With HISS, we obtain for substitutional N on an O site with added H near the amorphous SiO2/amorphous InGaZnO4 interface (a-InGaZnO4 side of interface 1, d = 3.0 Å) (remark: one site in one model; a metastable level in HSE06; the passivant doesn't stay bonded at the defect; the same calculation in HSE06 missed its lab check) a trap energy E_T − E_V for the +1/0 transition, with respect to the a-InGaZnO4 valence band of 1.91 eV.
Calculations on a vacant O site with NH introduced, near the interface of amorphous Al2O3 on amorphous InGaZnO4 (a-InGaZnO4 side of interface 1, d = 0.2 Å) with r2SCAN meta-GGA (remark: one site in one model; a metastable level in HSE06; the glass itself may hold the carrier; the passivant doesn't stay bonded at the defect; includes a wider rearrangement of the stack; an unsure charge correction; the same calculation in HSE06 missed its lab check) yield a trap energy E_T − E_V for the +5/+4 transition, with respect to the a-InGaZnO4 valence band of 1.03 eV.
Calculations on O vacancy with added S near the amorphous HfO2/amorphous InGaZnO4 interface (a-HfO2 side of interface 1, d = 0.0 Å) with HSE06 hybrid DFT (remark: one site in one model; a metastable level; the passivant doesn't stay bonded at the defect; includes a wider rearrangement of the stack; this method missed its lab check) yield a trap energy E_T − E_V for the +5/+4 transition, with respect to the a-InGaZnO4 valence band of 1.53 eV.